MgCr4S8 (#216)
functional: r2SCAN meta-GGA
absorption length at 30.4 nm (TDDFT): 127.0 nm
absorption length at 58.4 nm (TDDFT): 12.2 nm
reflectivity at 30.4 nm (TDDFT): 0.16 %
reflectivity at 58.4 nm (TDDFT): 16.4 %

pyrochlore Tl2Pt2O7
functional: r2SCAN meta-GGA
average volume per atom: 12.0 Å^3/atom

Y3InN (#221)
functional: r2SCAN meta-GGA
electron–phonon coupling constant times mean square phonon energy (r2SCAN, including any spin–orbit correction): 162 meV²
logarithmic average phonon frequency ω_log in r2SCAN, including any spin-orbit correction: 21.4 meV

La2CdIn5 (I4/mmm)
functional: r²SCAN+rVV10
average volume per atom: 26.4 Å^3/atom

Sr2Ca3Bi4(11-3) slab (#14)
functional: r²SCAN+rVV10
surface formation energy: 0.71 J/m2

Sr2(CN2)Cl2 (#12)
functional: r2SCAN meta-GGA
largest eigenvalue of κ_lat (r2SCAN, phonon BTE, T = 300 K): 4.79 W/m-K

CuMn2S4(311) slab (#227)
functional: r2SCAN meta-GGA
surface formation energy: 0.62 J/m2

Cr2SiO4 (#70)
functional: r2SCAN meta-GGA
net magnetic moment μ: 0.00 μB/atom

NaSn2As2(01-15) slab (#166)
functional: r²SCAN+rVV10
surface formation energy: 0.58 J/m2

BaMg2Si2O7 (#15)
functional: DD-r²SCANH with spin-orbit coupling
calculated energy band gap: 8.61 eV

Lu2Zr2O7 (C2/m)
functional: r2SCAN meta-GGA
calculated minimum direct energy gap: 4.82 eV

CdZrN2 (P3m1), (11-20) surface
functional: r2SCAN meta-GGA
surface formation energy: 1.44 J/m2

Ca2Sn3O8 (#12)
functional: r²SCANh
calculated minimum direct energy gap: 4.48 eV
crystallographic density D_x: 5.24 g/cm^3
decomposition energy (negative if stable): 20 meV/atom

La3CoZn (C2/m)
functional: phonons alone in PBEsol, at 300 K
electron λ_mfp(300 K): 2.0 nm

ilmenite-type LiNbO3 (R-3), (0001) surface
functional: r²SCAN+rVV10
E_vac − E_VBM: 6.99 eV

CdIn2SnP4 (#121)
functional: r²SCAN+rVV10
ΔH_f: -0.26 eV atom⁻¹

ZnBe3Te4 (#121)
functional: r2SCAN meta-GGA
average volume per atom: 24.0 Å^3/atom

Pr12Ni6Sb (#204)
functional: r²SCAN, from the optical spectrum
intraband plasma frequency: 1.93 eV

In4SnSe4(111) slab (#205)
functional: r2SCAN meta-GGA
E_vac − E_VBM: 5.62 eV

Ca3SnTe4 (#166), temperature: 300
functional: r2SCAN meta-GGA
largest eigenvalue of κ_lat (r2SCAN, phonon BTE, T = 300 K): 2.11 W/m-K
isotopically pure average lattice thermal conductivity at 300 K (r2SCAN, BTE): 2.09 W/m-K
four-phonon scattering fraction for heat-carrying modes at 300 K from the Boltzmann transport equation with r2SCAN: 22.2 %
r2SCAN BTE mean free path Λ_50 at 50% thermal conductivity accumulation at 300 K: 14.4 nm
κ_L along a at 300 K (BTE, r2SCAN): 2.11 W/m-K
r2SCAN lattice thermal conductivity κ_L in the b direction at 300 K from the phonon Boltzmann equation: 2.11 W/m-K

Co2AlSi (#225)
functional: r2SCAN meta-GGA
bulk modulus K: 222 GPa

Sr3MgSi8 (#155)
functional: r2SCAN meta-GGA
average volume per atom: 22.4 Å^3/atom

Y2TiO5 (#36)
functional: r2SCAN meta-GGA
crystallographic density D_x: 4.36 g/cm^3
decomposition energy (negative if stable): 118 meV/atom
atomisation energy per atom: 7.00 eV atom⁻¹

MgPtGa4 (#140)
functional: r²SCAN+rVV10
rigidity modulus: 41 GPa
E-modulus: 107 GPa